Simulation summary

compound & space group & system & functional & remark & E$_{vac}$ − E$_{CBM}$ [eV] \\
\hline
MgZnO$_2$ & P3m1, no. 156 & (11$\bar{2}$0) surface plane, 8.2 Å slab & HSE06@PBE & - & 3.44 \\
Bi$_2$Sb$_2$Se$_3$Te$_3$ & Cm, no. 8 & 2D sheet, 1 layer thick & PBE+D3 & doubtful & 4.80 \\